Simulation summary

antipolar orthorhombic (Pbca) Hf0.5Zr0.5O2 with Mg on 3.12% of the cation sites and Ta on 6.25% of the cation sites (stress-free, one quasi-random Zr15Hf14Ta2MgO64 cell) was studied in r2SCAN+rVV10, where its effective coordination number of Mg equals 6.6, its mean bond length of Mg equals 2.178 Å, its effective coordination number of O equals 3.4 and its mean bond length of O equals 2.131 Å.